Simulation summary

compound & symmetry & system & theory & result \\
\hline
Mo2RuCu & P4mm & on the lattice of Ti2RuCu & r2SCAN & electronic DOS in a window of about ±0.2 eV centered on the Fermi energy 0.978 states/eV per atom; average Fermi velocity 2.609 10⁵ m/s; intraband plasma frequency ω$_p$ (isotropic average) 4.159 eV; free-carrier plasma energy in the ab plane 4.171 eV; Drude plasma energy ħω_p along the c axis 4.136 eV; ρ$_{0λ}$ averaged over transport directions 9.734 10⁻¹⁶ Ω m² \\
B2 TiRu & - & +1% biaxial strain parallel to (001) & PBE+rVV10L & electronic DOS in a window of about ±0.2 eV centered on the Fermi energy 0.272 states/eV per atom; average Fermi velocity 6.283 10⁵ m/s; intraband plasma frequency ω$_p$ (isotropic average) 4.711 eV; free-carrier plasma energy in the ab plane 4.697 eV; Drude plasma energy ħω_p along the c axis 4.740 eV; ρ$_{0λ}$ averaged over transport directions 15.46 10⁻¹⁶ Ω m² \\
hexagonal ReB$_2$ & - & +1% strain along [0001], no Poisson relaxation & r2SCAN & electronic DOS in a window of about ±0.2 eV centered on the Fermi energy 0.205 states/eV per atom; strain energy 3.000 meV/atom; σ$_{uniaxial}$ (tensile > 0) 10.53 GPa \\
trigonal HfTa$_2$C$_3$ & P$\bar{3}$m1 & - & AM05 & electronic DOS in a window of about ±0.2 eV centered on the Fermi energy 0.265 states/eV per atom \\
CaF2-type PtAl$_2$ & - & - & PBE & electronic DOS in a window of about ±0.2 eV centered on the Fermi energy 0.392 states/eV per atom; average Fermi velocity 9.926 10⁵ m/s \\
D019 MoIr$_3$ & - & - & PBEsol & electronic DOS in a window of about ±0.2 eV centered on the Fermi energy 0.578 states/eV per atom \\
trigonal TaWN & P3m1 & in the unit cell of TaWC & vdW-DF-cx & electronic DOS in a window of about ±0.2 eV centered on the Fermi energy 0.597 states/eV per atom; average Fermi velocity 6.127 10⁵ m/s \\
rhombohedral Zr$_2$CN & R3m & - & BLYP & electronic DOS in a window of about ±0.2 eV centered on the Fermi energy 0.426 states/eV per atom; average Fermi velocity 4.172 10⁵ m/s \\
tetragonal OsO$_2$ & P4$_2$/mnm & - & PBEsol & electronic DOS in a window of about ±0.2 eV centered on the Fermi energy 0.533 states/eV per atom; VRH shear modulus G 94.75 GPa; VRH Young's modulus 258.3 GPa; elastic tensor component C$_{11}$ 332.9 GPa; elastic tensor component C$_{12}$ 298.9 GPa; elastic tensor component C$_{13}$ 240.1 GPa \\
kotulskite (PdTe) & P63/mmc & - & PBE & electronic DOS in a window of about ±0.2 eV centered on the Fermi energy 0.524 states/eV per atom; average Fermi velocity 5.635 10⁵ m/s \\
hcp Os & - & -1.6% biaxial strain parallel to (0001) & PBEsol & electronic DOS in a window of about ±0.2 eV centered on the Fermi energy 0.570 states/eV per atom; average Fermi velocity 8.329 10⁵ m/s; intraband plasma frequency ω$_p$ (isotropic average) 8.909 eV; free-carrier plasma energy in the ab plane 8.490 eV; Drude plasma energy ħω_p along the c axis 9.693 eV; ρ$_{0λ}$ averaged over transport directions 5.324 10⁻¹⁶ Ω m² \\
hexagonal WC & P$\bar{6}$m2 & at 2.5 gigapascals & PBEsol & electronic DOS in a window of about ±0.2 eV centered on the Fermi energy 0.146 states/eV per atom; intraband plasma frequency ω$_p$ (isotropic average) 3.341 eV; free-carrier plasma energy in the ab plane 3.378 eV; Drude plasma energy ħω_p along the c axis 3.265 eV; ρ$_{0λ}$ averaged over transport directions 24.59 10⁻¹⁶ Ω m²; resistivity–mean free path product in the basal plane 23.30 10⁻¹⁶ Ω m² \\